Task: estimate the DFT-PBE result for the HfTi2CN2(110) surface (I4/mmm) (film 8.9 angstroms in thickness).
Answer: DOS within ~0.2 eV of EF 0.314 states/eV per atom

Q: What does DFT-PBEsol give for a (10-10) slab of La (slab thickness of about 10 Å)?
A: The DOS within ~0.2 eV of EF is 1.853 states/eV per atom.

Task: estimate the revPBE result for the β-Co(001) surface (film 15.6 angstroms in thickness).
Answer: DOS within ~0.2 eV of EF 1.089 states/eV per atom, spin polarisation of the electronic states near the Fermi level -74.30 % and largest local magnetic moment (spin contribution) 1.885 Bohr magnetons

Q: What does DFT-PBE give for the NiRuHf2(110) surface (P4/mmm) (film 4.5 angstroms in thickness)?
A: The DOS within ~0.2 eV of EF is 0.666 states/eV per atom.

Task: estimate the DFT (LDA) result for vulcanite (CuTe).
Answer: DOS within ~0.2 eV of EF 0.366 states/eV per atom and Fermi velocity averaged over the Fermi surface 6.807 10⁵ m/s

Q: What does DFT (LDA) give for the (101) surface of YTi2Ga4 (I4/mmm) (8.3 Å film)?
A: The DOS within ~0.2 eV of EF is 0.781 states/eV per atom.

Task: estimate the DFT-PBE result for the Al5Ni3Fe2(010) surface (C2/m) (film 5.9 angstroms in thickness) (remark: doubtful).
Answer: DOS within ~0.2 eV of EF 0.856 states/eV per atom

Task: estimate the vdW-DF-cx result for SnSi2 (I4/mmm).
Answer: DOS within ~0.2 eV of EF 0.464 states/eV per atom and Fermi velocity averaged over the Fermi surface 12.16 10⁵ m/s